RPBE on r²SCAN geometries predicts that Ti substituting for Al at the (112) antiphase boundary in ruthenium monoaluminide (RuAl) [Pm-3m] (with a shift of 1/2[11-1], after sliding sideways from the ideal structure) (remark: not checked against measurements) has a ΔE_seg (site adjacent to the fault plane, nearest position, negative = segregation favored) of 0.062 eV.
PBEsol on r²SCAN geometries predicts that Se solute atom at an Ru lattice site near the I1 SF on (0001) of elemental ruthenium (Ru) [P63/mmc] (remark: not checked against measurements; the reference site may not be converged) has a ΔE_seg (site adjacent to the fault plane, nearest position, negative = segregation favored) of -0.443 eV.
HSE06 on r²SCAN geometries gives Mg replacing Cd at the coherent twin interface with (111) twin plane in cadmium(II) telluride (CdTe) [F-43m] (a rotation twin, charge 0) (remark: not checked against measurements) a ΔE_seg (site adjacent to the fault plane, nearest position, negative = segregation favored) of -0.001 eV and a segregation energy at the lowest-energy site near the fault (negative = bound) of -0.004 eV.
BEEF-vdW on rescaled rev-vdW-DF2 geometries predicts that S in place of one Si atom in the top plane of the Si-terminated IrSi(011) surface (axes b < a < c) (remark: the same calculation in rev-vdW-DF2 missed its lab check on pure metals; reference state: a whole plane shifted sideways, so it may depend on the slab's size) has a segregation energy relative to the equivalent site 4.5 Å below the surface (negative if this site is favored) of -1.68 eV.
PBEsol on rescaled r²SCAN geometries (VASP) gives Ge substituting for Al at the (111) antiphase boundary in scandium trialuminide (Al3Sc) [Pm-3m] (with a shift of 1/2[1-10]) (remark: not checked against measurements) a ΔE_seg (site adjacent to the fault plane, nearest position, negative = segregation favored) of -0.182 eV.
r²SCAN (VASP) gives carbon replacing aluminum at the intrinsic stacking fault on the (111) plane in aluminum monophosphide (AlP) [F-43m] (charge +1) (remark: not checked against measurements; uncertain by about 0.005 eV from the potential step across the fault) a dopant segregation energy at the site closest to the fault plane, taken from the side of the polar fault with the lower dopant energy, negative values meaning segregation is favored of 0.052 eV and a minimum segregation energy over sites near the planar fault, for the side of the polar fault on which the defect has the lower energy, negative if bound to the fault of -0.021 eV.
r²SCAN+rVV10 on rescaled rev-vdW-DF2 geometries gives a single I-for-Si substitution in the terminating Co/Si plane of CoSi(100) (I relaxes off the site) (remark: the same calculation in rev-vdW-DF2 missed its lab check on pure metals; the slab may have a lower magnetic state) a segregation energy relative to the equivalent site 4.4 Å below the surface (negative if this site is favored) of -6.26 eV.
PBEsol on r²SCAN geometries predicts that Bi on N's site at the I2 stacking fault on (0001) in AlN [P63mc] (charge 0) (remark: not checked against measurements) has a ΔE_seg (site adjacent to the fault plane, nearest position, negative = segregation favored) of -0.413 eV.
r2SCAN gives O_N at the unstable stacking fault along the 1/2[1-10] slip path on (110) in titanium(III) nitride (TiN) [Fm-3m] (remark: not checked against measurements) a ΔE_seg (site adjacent to the fault plane, nearest position, negative = segregation favored) of -0.383 eV.
r2SCAN gives sulfur replacing rhodium at the intrinsic stacking fault on the (111) plane in metallic rhodium (Rh) [Fm-3m] (remark: not checked against measurements; a lower structure may be missing) a ΔE_seg (site adjacent to the fault plane, nearest position, negative = segregation favored) of -0.160 eV.
PBEsol on r²SCAN geometries gives Cd_Nb at the unstable stacking fault along the 1/2[1-11] slip path on (110) in columbium (Nb) [Im-3m] (remark: not checked against measurements) a ΔE_seg (site adjacent to the fault plane, nearest position, negative = segregation favored) of 0.057 eV.
r2SCAN gives Cr_Ti at the (0001) I2 stacking fault in titanium (Ti) [P63/mmc] (remark: not checked against measurements; this method probably overstates the magnetism) a ΔE_seg (site adjacent to the fault plane, nearest position, negative = segregation favored) of -0.088 eV and a segregation energy at the lowest-energy site near the fault (negative = bound) of -0.114 eV.
rev-vdW-DF2 predicts that W in place of one Sc atom 2.6 Å below the Sc-terminated ScSi(010) surface (axes c < a < b) (remark: this method missed its lab check on pure metals; run without spin, though it may be magnetic; reference state: run without spin, though it may be magnetic) has a segregation energy relative to the equivalent site 4.8 Å below the surface (negative if this site is favored) of 0.18 eV.
r2SCAN predicts that Cd_Ag at the unstable stacking fault along the 1/6[11-2] slip path on (111) in metallic silver (Ag) [Fm-3m] (remark: not checked against measurements) has a ΔE_seg (site adjacent to the fault plane, nearest position, negative = segregation favored) of -0.017 eV and a change in fault energy per 1% of sites, estimated for a dilute random solid solution of -0.2 mJ/m².
HSE06 on r²SCAN geometries gives Cu on an interstitial site at the deformation-type I2 stacking fault on (0001) in gallium mononitride (GaN) [P63mc] (charge +1) (remark: not checked against measurements) a minimum segregation energy over sites in the planar fault, for the side of the polar fault on which the defect has the lower energy, negative if bound to the fault of -0.098 eV.
PBEsol on r²SCAN geometries gives substitutional Zr on the Cu site at the (111) extrinsic stacking fault in copper (Cu) [Fm-3m] (remark: not checked against measurements) a ΔE_seg (site adjacent to the fault plane, nearest position, negative = segregation favored) of -0.056 eV.